r2SCAN meta-GGA predicts that a neutral Si-site vacancy (V_Si) (site 5 of 6) in Ni₅Ir₃Si₈ (space group Cm) (32-atom cell) has an avg. 1NN radial relaxation around the defect (+ outward, − inward) of -0.001 angstrom and a maximum atomic displacement in the host lattice of 0.220 angstrom.
HSE06 hybrid DFT gives an Au dopant on an Ir site (Au_Ir) in NiIrV₆ (space group Pm3̄) (1 in 4) an energy of substitution of 2.48 eV.
As measured, NiZr5Sb3 (P63/mcm) has a = 8.53, c = 5.773 Å (Hf5Sn3Cu type). r2SCAN meta-GGA predicts that NiZr₅Sb₃ (space group P6₃/mcm) has a length of lattice vector a of 8.615 angstrom and a unit-cell edge length c of 5.784 angstrom.
r2SCAN+SOC predicts that a Ti dopant on an In site (Ti_In) in blue gold (In₂Au) (12.5% Ti) has a near-Fermi-level density of states (DOS, window half-width ≈ 0.4 eV) of 0.449 states/eV per atom, a net spin magnetic moment per cell of 0.840 μB, a largest local spin magnetic moment μ_spin of 0.671 μB and a magnitude of the largest atomic orbital magnetic moment of 0.044 μB.